Calculated properties

- zinc-blende gallium arsenide (F-43m), copper–lithium complex (Cu_Ga–Li_i), lowest-energy configuration for each charge state: HSE06 hybrid DFT lowest of the three principal elastic dipole components, charge -1, Fermi level pinned to the VBM (positive = lattice dilation) 0.6 eV, middle principal elastic dipole moment at charge -1, Fermi level at VBM (sign convention: positive expands the crystal) 0.6 eV, most positive principal value of the elastic dipole tensor for charge state -1, Fermi level pinned at the VBM (positive for an expansive defect) 0.9 eV
- shorted Hf0.5Zr0.5O2-based FeCAP (Pca21 phase, (111) orientation) with Ir(111) electrodes, 6 cation planes thick, ordered alloy, fcc Ir strained to fit the film, abrupt single-domain model, polarization counted from cubic fluorite, with 1 O added for each outermost cation at its top interface, polarized toward the top interface: RPBE on r²SCAN+rVV10 geometries (remark: the same calculation in HSE06 missed its lab check) electron SBH at the interface on the tail side of the polarization vector 1.97 eV, electron Schottky barrier height with polarization pointing toward the interface 2.82 eV, hole barrier Φh at the interface with negative bound polarization charge 2.16 eV, hole injection barrier at the electrode to which the polarization points 1.32 eV
- Ru_Si at the coincidence-site interface between C54 TiSi2(001) and TiN(111) terminated by Ti, solute coverage of one atom per 1.38 nm², surface unit cells matched 7:19, relative rotation 4.2°, -3.1% and -3.6% strain on TiN, a < b < c setting: DFT (PBEsol) (remark: the same calculation in r2SCAN missed its lab check; an idealized interface, with no sites tried inside the TiN; may depend strongly on the coverage; the host has moments that may be an artifact; the interface was relaxed in a higher electronic state; the conductor would break within itself first) Rice-Wang strengthening energy per solute atom (positive = strengthening, negative = embrittling), solute remaining on the TiSi2 surface -0.04 eV
- RuTi (Pm-3m), vacancy-assisted lanthanum migration, Ti-site substitutional–vacancy pair, vacancy also on the Ti site: PBEsol on r²SCAN geometries (remark: the same calculation in r2SCAN missed its lab check; an upper bound) Q at fixed vacancy concentration 2.17 eV
- indium gallium zinc oxide (R3m), iron dopant on an indium site, ordered model, q = +1, spin moment 4 μB, without phonon-carrier scattering, n_def = 1×10²⁰ cm⁻³: r²SCAN + T-matrix and Boltzmann transport (remark: this method missed its lab check on dopants that give free carriers; the defect's scattering is probably a little low; leaves out scattering by the defect's spin or reorientation; the change in the bonds probably reaches beyond the atoms calculated; the real, disordered material conducts heat much less well) average defect scattering rate of 0.5 THz phonons from the force-constant difference alone 0.037 ns⁻¹, average defect scattering rate of 1 THz phonons from the force-constant difference alone 0.59 ns⁻¹, average defect scattering rate of 1.5 THz phonons from the force-constant difference alone 3.2 ns⁻¹, average defect scattering rate of 2 THz phonons from the force-constant difference alone 10 ns⁻¹, average defect scattering rate of 3 THz phonons from the force-constant difference alone 50 ns⁻¹, average defect scattering rate of 4 THz phonons from the force-constant difference alone 74 ns⁻¹
- lithium tantalate (R3c), (10-11) facet, LiNbO3-type, stepped cut, 16.9 Å slab, 5.47 × 9.09 Å cell with a 86° angle, one face, highest-lying Li atom: r2SCAN meta-GGA (remark: may depend on the slab's thickness; the slab may have begun to change phase, so it may depend on the thickness) partial charge from Bader analysis 0.92 e, closest Li-O contact 1.892 Å
- the reaction H2O2* → 2 OH* on Mo(110) precovered with 1.1 PhMe per nm², 1.75 nm² cell: harmonic transition-state theory on optB88-vdW//rev-vdW-DF2 (remark: the same calculation in rev-vdW-DF2 missed its lab check on clean surfaces' barriers; a lower path, on which other bonds change too, may exist; no saddle, as the path falls straight to the products; may be too fast, as any rise to the separated fragments isn't counted; a reactant or product has no intact minimum) log10 of the reverse rate constant in s⁻¹ at 300 °C, per site at unit coverages -30.6
- monolayer SnSe2 on a polar monolayer of α-In2Se3-type Al2Se3, 1×1 on 1×1 cells, the polar layer strained to fit, the polar layer's dipole towards SnSe2, which lies on its fourfold side: HSE06 on r²SCAN+rVV10 geometries (remark: not checked against measurements) valence band discontinuity (Ev of SnSe2 minus Ev of the polar layer) -1.114 eV, SnSe2 VBM vs. vacuum below the polar layer -8.359 eV, CBM offset ΔE_CBM of SnSe2 referenced to the polar layer -2.077 eV, SnSe2 CBM referenced to the vacuum level on the polar-layer side -6.863 eV
- h-BN-like bulk GaN (layers kept flat) with 18.8% of the cations replaced by Mg and 6.25% of the N atoms removed for charge compensation, zero external stress, random alloy modelled by one Ga39Mg9N45 SQS: DFT-LDA (remark: not checked against measurements) a-axis length 3.352 Å, unit-cell dimension along the c axis 4.517 Å
- Ge dangling bond back-bonded to three Si atoms near the SiO2/relaxed Si0.75Ge0.25(001) interface, 0.5 Å into the Si0.75Ge0.25 from interface 2, total charge 0, reaction: Ge• + NH3 → Ge-NH2 + H: LC-ωPBE (remark: one path at one site in one model; the bonds that change differ from those named; the released atom ends up bonded, not free; an end point may not be fully relaxed; the products have a lower arrangement; not checked against measurements) back-reaction barrier, Eb,rev 0.55 eV
- initially bare GaN(10-10), after replacing 2.0 N per nm² by 3 Br each, reaction N(surface) + 3/2 Br2(g) → 3 Br(surface) + 1/2 N2(g), 0.99 nm² cell: HSE06//r²SCAN+rVV10 (remark: not checked against measurements) average reaction energy from zero to this coverage -4.47 eV
- amorphous In-Ga-Zn oxide (In:Ga:Zn = 1:4:1), Zn atom (bonded to 4 O; 2.91 Å from the defect) at an O vacancy with one H 2.0 Å away (charge -1; as H on metal; the missing O was bonded to 1 In and 2 Ga; the metals nearest to the vacant site are Ga at 1.5 Å, In at 1.6 Å, Ga at 2.3 Å, Ga at 3.3 Å and Zn at 3.6 Å): HSE06 on r²SCAN geometries (remark: such values missed their lab check; a learned potential made the glass; metals trap two of the electrons, and in HSE06 such forms are almost never as stable as charge +1) ⁶⁷Zn NQCC (C_Q) -23.1 MHz
- 4H-SiC (P63mc), As on Si's site next to interstitial H, on the quasi-cubic site of Si, net spin 1 μB at charge +1 and 0 μB at charge 0, in a metastable form at charge +1: HISS (remark: one charge is never the lowest (negative U); such values missed their lab check) vertical emission energy for radiative capture of an electron by the defect in charge state +1 2.09 eV, vertical optical transition energy for electron ionization at q = 0 3.42 eV, vertical luminescence energy for valence-band hole capture, initial defect charge 0 0.26 eV, vertical optical ionization energy, hole to the valence band, initial charge state +1 1.59 eV
- a-InZnO (In:Zn = 5:1), O atom (of those within 4 Å) whose 1s level changes most at an O vacancy (charge 0): r²SCAN with a full core hole (remark: such values missed their lab check; a learned potential made the glass; most sites may ionize in a larger cell; some sites aren't minima in HSE06; some sites include a lasting rearrangement of the glass) photon energy at which the O K-edge cross-section first reaches 0.25 Mb, averaged over the 8 sites bonded to 3 In and 1 Zn (1 eV broadening, calibrated to the measured ZnO peak) 531.43 eV, 4-site average of the K-shell photoabsorption threshold Eth of O in 4-fold In coordination (0.25 Mb crossing, 1 eV smearing, calibrated to the experimental ZnO peak position) 531.28 eV, O K-edge XAS centroid (528–548 eV, 1 eV broadening, calibrated to the measured ZnO peak, averaged over 21 sites) 538.28 eV, spectral centre of mass of the O K-edge absorption (528 to 548 eV, 1 eV smearing, calibrated using the measured peak of ZnO, minimum among 21 sites) 537.72 eV, highest of 21 site-resolved oxygen K-edge absorption centroids (taken from 528 to 548 eV, spectra broadened by 1 eV and calibrated to the experimental ZnO peak) 538.66 eV, 1σ width of the distribution of O K-edge spectral centroids over 21 absorbing sites 0.26 eV
- cluster of 3 tin atoms on an octahedrally coordinated (1T) SnS2 monolayer, lowest-energy geometry found, no chemical reaction with the support: r²SCAN+rVV10 (remark: this method missed its lab check) energy per atom to break the cluster up completely into isolated adatoms on the surface 0.28 eV, detachment energy of one atom to an isolated adatom 0.68 eV, energy released per atom on forming the adsorbed cluster from free gas-phase atoms (positive if exothermic) 2.60 eV
- Si:Ti (Fd-3m, [Ti] = 7.7×10²⁰ cm⁻³, 1.56% of Si sites), neutral dopants in a periodic supercell, undoped r2SCAN lattice parameters: r2SCAN meta-GGA (remark: not checked against measurements) theoretical strain-only band gap change ΔEg on doping 0.013 eV